With PBEsol, we obtain for the (110) cubic Cs2NaScI6 surface in Fm-3m (slab thickness = 16.8 Å) a surface energy σ of 0.12 J/m2.

With HSE06, we obtain for the Ni_Ti defect in orthorhombic BaSrTi2O6 (BST50) in Amm2 (substitution level 1/8) (remark: doubtful) a calculated largest gap near E_F of 1.667 eV. When Ba0.5Sr0.5TiO3 (alloy, Pm-3m) is measured, the optical gap is 3.05 eV (film, spin-coated at 5500 rpm on Si(100), annealed 850 C, reflectance Tauc plot).

With PBEsol, we obtain for the (11-20) surface of hexagonal MoP (molybdenum phosphide) in P-6m2 (slab thickness = 9.6 Å) a DOS within ~0.2 eV of E_F of 0.897 states/eV per atom.

Calculations on the (100) orthorhombic CdZnF4 surface in Cmmm (slab thickness = 13.9 Å) with PBE0@PBE yield a calculated band gap of 5.38 eV.

With PBE, we obtain for monoclinic Mg3SbAs in C2/m an isotropic aggregate V_S of 2.250 km/s and a Debye characteristic temperature from elastic data of 259.3 K.

With WC, we obtain for the (110) monoclinic Ge3Sn surface in C2/m (hydrogen-terminated film, 11.9 Å thick) a calculated band gap of 0.47 eV.

Calculations on the (110) surface of TaCo2Al in P4/mmm (9.8 Å film) with PBE (remark: doubtful: it includes the strain energy of another functional's geometry) yield a surface energy σ of 2.48 J/m2.

Calculations on the neutral Va_S defect (next to 3 W) in hexagonal TaWS4 in P-6m2 (24-atom cell, μ_i = μ_i(pure element)) with PBE (remark: doubtful: it includes the strain energy of another functional's geometry) yield a defect formation energy of 3.32 eV.

Calculations on trigonal Hf2TiSi3C6 in P31m with SevenNet-0 (machine-learned potential) yield a Hill shear modulus of 66.55 GPa, an aggregate Young's modulus Y (VRH) of 179.0 GPa, a highest phonon frequency at q = 0 for the cell used in the calculation of 760.6 cm^-1, a ΔE_mix vs. P3m1 HfSiC2 and P3m1 TiSiC2 of -2.040 meV per atom, a Poisson's ratio from the Hill-averaged bulk and shear moduli of 0.345 and an isotropic aggregate V_P of 6.714 km/s.

With PBEsol, we obtain for monoclinic HfMoAs4 in Cm an a-axis lattice constant of 9.324 Å, a b-axis length of 3.354 Å and a cell length c of 7.838 Å.

Calculations on beta-GaSe in P63/mmc with PBE+D3(BJ) yield an a-axis lattice constant of 3.770 Å, a cell length c of 15.96 Å, a crystal density of 5.028 g cm⁻³, a mean nearest-neighbour distance of 2.459 Å and an average spacing between neighboring layers of 7.979 Å. Measurements on it find a = 3.755 Å (β (GaS type), β assignment uncertain) and a density of 5.03 g/cm³ (hexagonal).

With WC, we obtain for the (001) rock-salt scandium nitride surface in Fm-3m (slab thickness = 11.3 Å) a surface energy σ of 1.35 J/m2.